At the LAK on r2SCAN geometries level, an O atom (bonded to 1 In, 1 Ga and 1 Zn; to 2 In, 1 Ga and 1 Zn without the defect; 2.57 Å from the defect) at an O vacancy holding one H (charge -1; as H on metal; the missing O was bonded to 3 In and 1 Ga; nearest metals Ga at 2.0 Å, Ga at 2.2 Å, In at 2.3 Å, In at 2.3 Å and In at 2.9 Å) in amorphous InGaZnO₄ (remark: such values missed their lab check; a learned potential made the glass; metals trap two of the electrons, and in HSE06 such forms are almost never as stable as charge +1; includes a lasting rearrangement of the glass) shows a quadrupole coupling C_Q of ¹⁷O of 4.69 MHz.